{"formula": "C on O's site with added H near the interface of amorphous Al2O3 on β-Ga2O3(-201)", "case": "β-Ga2O3, 0.8 Å from interface 1", "xc": "HISS", "remark": "one site in one model; a metastable level in HSE06; the passivant doesn't stay bonded at the defect; includes a wider rearrangement of the stack; the same calculation in HSE06 missed its lab check", "defect transition energy (+4/+3) measured upward from the top of the β-Ga2O3 valence band [eV]": 2.82, "defect transition energy (+3/+2) measured upward from the top of the β-Ga2O3 valence band [eV]": 4.41}